Computed values

1. Fe12B5Si (space group Immm), neutral boron on the iron site (14-fold site), 36-atom host supercell, chemical potentials taken from the elemental phases: HSE06 (remark: doubtful: it includes the strain energy of another functional's geometry) E_form 2.37 eV
2. WCrFeAl (space group F-43m), neutral chromium on the aluminum site, 32-atom host supercell, chemical potentials taken from the elemental phases: MACE-MPA-0 (machine-learned potential) E_form 0.79 eV
3. MgRhPdGa (space group F-43m), neutral Mg vacancy, 32-atom cell, from the pure elements: r2SCAN E_form 1.57 eV
4. GaB3N2P2 (space group Cm), neutral gallium on the phosphorus site (next to 3 B), 32-atom host supercell, chemical potentials taken from the elemental phases: LDA (remark: doubtful: it includes the strain energy of another functional's geometry) E_form 1.37 eV
5. SrIr2Si2 (space group I4/mmm), neutral silicon on the iridium site, 45-atom host supercell, chemical potentials taken from the elemental phases: HSE06 (remark: doubtful: it includes the strain energy of another functional's geometry) E_form 3.37 eV
6. Hf2ZrVSe8 (space group P2/m), neutral Hf vacancy (site 2 of 2), 24-atom cell, from the pure elements: rVV10 (remark: doubtful: this method may have relaxed the cell to another structure than the given one) E_form 6.41 eV
7. VMo3Ge5Si3 (space group Pm), neutral silicon vacancy (next to 2 Ge, 2 Mo and 2 V), 24-atom host supercell, chemical potentials taken from the elemental phases: PBEsol E_form 3.64 eV
8. KAs4O6Br (space group P6/mmm), neutral O vacancy, 36-atom cell, from the pure elements: HSE06 (remark: doubtful: it includes the strain energy of another functional's geometry) E_form 3.58 eV